{"compound": "YMnGe(100)", "space_group": "Pnma, orthorhombic", "system": "outermost layer Y, subsurface Mn", "method": "DFT (r2SCAN)", "sphere-integrated magnetisation of the outermost manganese atoms [μB]": 4.05}
{"compound": "CeCr2Si2C(101)", "space_group": "P4/mmm, tetragonal", "system": "outermost layer a half-occupied layer of CrC, subsurface Si", "method": "DFT (r2SCAN)", "sphere-integrated magnetisation of the outermost chromium atoms [μB]": 2.31, "sphere-integrated magnetisation of the outermost cerium atoms [μB]": 0.75}